First-principles data

Co3AlS4 (I-42m); r2SCAN; density ρ 3.766 g cm⁻³; mean nearest-neighbor separation 2.271 Å; lattice constant a 5.270 Å; c-axis length 10.54 Å; ⟨d_NN⟩ (Co site, 4-fold coordination) 2.289 Å
Ag₅Mn₂Sb (I4mm); HSE06; magnetic moment 0.00 μB per atom
BaNbP₂ (R-3m); PBEsol; lowest q = 0 optical phonon frequency ν_opt (minus sign if imaginary) 93.99 cm⁻¹
Ti2Si3C5 (I-4m2); PBEsol (remark: doubtful: the gap is so narrow that the bands may be inverted); electron band mass 0.39 m_e
Ti₅Ni₃ (P4/mmm), biaxially strained by +1.2% in the (001) plane; PBEsol; N(E) within ~0.2 eV of E_F 1.116 states/eV per atom; E(ε) − E(0) 1.101 meV per atom; avg. in-plane stress (+ = tension) 1.149 GPa
Fe₃Pt₂PdNi₆ (Pmm2), at 5 GPa; r²SCAN-L; magnetic moment 1.18 μB per atom
In₆BSb₇ (R3); PBEsol; formation energy per atom 0.04 eV atom⁻¹
LaLuV₂O₈ (I-4m2), -2.4% biaxial (100) strain at constant perpendicular cell length; HSE06; calculated E_gap 4.47 eV
ZrNbCoSi₂ (I-4m2); mBEEF; N(E) within ~0.2 eV of E_F 0.523 states/eV per atom; electron spin polarization in an energy window around E_F 4.06 %; largest single-site spin moment (m_max) 1.483 Bohr magnetons
Pt2NiPdO8 (P-1); r²SCAN+rVV10; formation energy per atom -0.63 eV atom⁻¹
Y₄GeSe₃ (P2/c); SevenNet-0 (machine-learned potential); formation energy per atom -1.65 eV atom⁻¹
HfRuSi (Pnma); PBEsol; volume 15.5 Å³ per atom
InBN₂ (R3m), constrained to the GaBN₂ lattice; PBEsol (remark: without LO-TO splitting); highest Γ-point phonon frequency 1411 cm⁻¹
NiAuPd₃Al (P-6m2); HSE06; calculated E_gap 0.00 eV
Na₂HgMnCl₆ (R3); r2SCAN; magnetic moment 0.50 μB per atom
SnS₂ (R-3m); LDA; bulk modulus B_0 40 GPa; vs lab value: SnS2 (berndtite, P-3m1): bulk modulus = 29 GPa (single crystal, linear P-V fit to 5 GPa, static compression)
Ge₆STe₅ (C2/m); r2SCAN (remark: doubtful: the gap is so narrow that the bands may be crossed or inverted); calculated E_gap 0.09 eV
ordered Nb₀.₇₅Ta₀.₂₅Mo (P4/mmm); MACE-MPA-0 (machine-learned potential); volume 16.9 Å³ per atom
Ba4Zr3S10 (I4/mmm), +1.5% uniaxial strain along [110]; PBE0; calculated direct band gap 2.195 eV; E(ε) − E(0) 1.578 meV per atom; axial stress under uniaxial loading (tensile positive) 1.283 GPa
Pb4ZnSe2Te3 (I4mm); PBEsol (remark: without LO-TO splitting); highest Γ-point phonon frequency 154 cm⁻¹
VWS2Se2 (P-3m1); r²SCAN+D3(BJ)-ATM; magnetic moment 0.16 μB per atom
YLuMg2P2O2 (P2/m); MACE-MPA-0+D3(BJ) (machine-learned potential); lowest q = 0 optical phonon frequency ν_opt (minus sign if imaginary) 81.45 cm⁻¹
BaFeSO₆ (P312); PET-OMat-S+D3(BJ) (machine-learned potential); c44 41.06 GPa; Poisson's ratio (Voigt–Reuss–Hill average) 0.308; v_L (polycrystal) 5.994 km/s; transverse sound velocity v_t of the polycrystalline aggregate 3.157 km/s; Debye temperature Θ_D from the average sound velocity 444.4 K
Ba₃As₂S₈ (P-3m1), biaxially strained by +0.75% in the (0001) plane; HSE06; strong-absorption onset (α = 10 μm⁻¹) 3.986 eV; R(589 nm) 16.07 %; refractive index at a wavelength of 589 nm 2.338; extinction coefficient at 589 nm 0.000; refractive index at a wavelength of 193 nm 2.878; extinction coefficient at 193 nm 1.281